Calculated properties

Task: estimate the ωB97X-D3(BJ) result for gaseous MoF2Cl3⁻ (triplet, anion of: trichlorodifluoromolybdenum).
Answer: largest Cl-Mo-F angle 119 degrees and F-Mo-F angle 121 degrees